- TaW5 (C2/m), (100) surface, 9.5 Å film: DFT-r2SCAN nearest-neighbor distance averaged over all atoms 2.672 angstrom, height difference between the highest and lowest nuclei in the film 7.783 angstrom, closest atom–atom distance 2.590 angstrom
- WRhPtNi (I-4m2), (100) surface, 9.5 Å film: DFT-r2SCAN nearest-neighbor distance averaged over all atoms 2.572 angstrom, height difference between the highest and lowest nuclei in the film 7.724 angstrom, closest atom–atom distance 2.530 angstrom